- lithium indium telluride in Pna21: r2SCAN+rVV10 formation energy -0.7 eV per atom
- BaBiS2F in P4/nmm: r2SCAN+rVV10 volume 24 Å³ per atom
- YMg5Ag in Cmcm: r2SCAN absorption of a small sphere in water (400 to 700 nm) 15 μm²/μm³, absorption of a small sphere in water (700 to 1350 nm) 3.2 μm²/μm³
- C16H32N6NiO14 in P-1: r2SCAN+rVV10 formation energy -0.6 eV per atom
- RbTlMnCl4 in P21/m: r2SCAN+U+rVV10 computed least direct gap 4.39 eV, computed band gap with spin-orbit coupling 4.11 eV
- BiCd2O2(AsO4) in Cmc21: r2SCAN electrons per atom (filled shells, Bi 6s) 1.7, band centre from the valence band top (filled shells, Bi 6s) -7.85 eV, electrons per atom (filled shells, Bi 6p) 1.4, band centre from the valence band top (filled shells, Bi 6p) -2.92 eV, electrons per atom (filled shells, Cd 4d) 9.9, band centre from the valence band top (filled shells, Cd 4d) -6.50 eV
- V3Ni4Pt4 in Immm: r2SCAN states at Fermi level with spin-orbit coupling 0.98 per eV per atom, cohesive energy with spin-orbit coupling 5.19 eV/atom
- C6H12O14P2Zn in P-1: r2SCAN+rVV10 mean Bader basin volume (Zn) 8.6 Å³, mean Bader basin volume (H) 2.8 Å³, mean Bader basin volume (C) 8.6 Å³, mean Bader basin volume (P) 2.9 Å³, mean Bader basin volume (O) 15.4 Å³
- ScMgAu4 in C2/m: r2SCAN elastic constant (C44) 65.6 GPa, elastic constant (C55) 35.8 GPa, elastic constant (C66) 53.6 GPa, elastic constant (C15) 5.5 GPa, elastic constant (C25) -1.1 GPa, elastic constant (C35) 17.2 GPa
- C12H24N3O12Tb in R3: r2SCAN+rVV10 mean electron effective mass 10.00 electron masses
- Fe3CoB4 in Pm: r2SCAN volume 8 Å³ per atom
- CdGa2TeSe3 in P1: r2SCAN+rVV10 formation energy -0.7 eV per atom